{"compound": "Ir₂VTaCa", "space_group": "I4̄m2, No. 119", "method": "r2SCAN", "real permittivity ε′ at 633 nm": 4.8, "imaginary part of the dielectric function at 633 nm": 15}
{"compound": "GaRh₄HfMg₂", "space_group": "P4/mmm, No. 123", "method": "r2SCAN", "real permittivity ε′ at 633 nm": 1.4, "imaginary part of the dielectric function at 633 nm": 20}
{"compound": "BiAu₂Er₅", "space_group": "I4/mcm, No. 140", "method": "r2SCAN", "real permittivity ε′ at 633 nm": -2.6, "imaginary part of the dielectric function at 633 nm": 14}
{"compound": "IrNi₄Y₂Ge₃", "space_group": "P4̄m2, No. 115", "method": "r2SCAN", "real permittivity ε′ at 633 nm": -4.4, "imaginary part of the dielectric function at 633 nm": 19}
{"compound": "TaNiGe", "space_group": "Pnma", "method": "r2SCAN", "real permittivity ε′ at 633 nm": 7.7, "imaginary part of the dielectric function at 633 nm": 22}
{"compound": "PdRhMgGe", "space_group": "F4̄3m, No. 216", "method": "r2SCAN", "real permittivity ε′ at 633 nm": -0.40, "imaginary part of the dielectric function at 633 nm": 8.6}
{"compound": "Pd₂Rh₂La₃Ge₄", "space_group": "Immm, No. 71", "method": "r2SCAN", "real permittivity ε′ at 633 nm": -1.6, "imaginary part of the dielectric function at 633 nm": 10}
{"compound": "PdScSi", "space_group": "Pnma, No. 62", "method": "r2SCAN", "real permittivity ε′ at 633 nm": 2.0, "imaginary part of the dielectric function at 633 nm": 18}